Re2OsGeAs6 (space group #139) by r2SCAN+rVV10 -> atomic volume 16.8 A^3/atom